Calculations on a H interstitial defect in orthorhombic Pd3Al2 (#62) with r2SCAN yield a binding energy of one added H atom of -0.74 eV, a volume that one added H atom takes up of 3.7 Å³ and a change of the cell's net moment with one H atom added of 0.00 μB.
With r2SCAN+rVV10, we obtain for the (010) surface of monoclinic Hg3SeS2 (#9) a surface energy of 0.31 J/m2.
Calculations on Al on Ti's site in Sr4Ti3O10 (I4/mmm) with r2SCAN, against HSE06's band edges yield a defect's donor level, below the conduction-band bottom of 2.88 eV, a defect's acceptor level, above the valence-band top of 0.58 eV and a defect's deepest level, from the nearer band edge of 0.58 eV.
With r2SCAN, we obtain for cubic PbCu7Sb8F48 (#225) a volume of 17.2 Å³/atom.
Calculations on Fe2Co3Si (Cmmm) with r2SCAN yield a spin polarisation of the current, negative for the minority spin of 85 %, a lowest plasma frequency of any direction of 5.20 eV, a highest plasma frequency of any direction of 5.23 eV, a resistivity times mean free path of 14.0 10⁻¹⁶ Ω m², a resistivity times mean free path, along the best axis of 12.4 10⁻¹⁶ Ω m² and a resistivity times mean free path, along the worst axis of 17.3 10⁻¹⁶ Ω m².
Calculations on the (111) surface of L12 Cu3Au (#221) with the study of adsorption in HSE06 (starting from r2SCAN's structures) yield an adsorption energy of S by HSE06 of -0.906 eV.
With r2SCAN+U, we obtain for orthorhombic W3O8 (#55) a bulk modulus of 193 GPa.
With RPBE, we obtain for the (10-11) surface of rhombohedral Y2Co17 an adsorption energy of H by RPBE of -0.54 eV, an adsorption energy of S by RPBE of -2.364 eV and an adsorption energy of H less that of S by RPBE of 1.82 eV.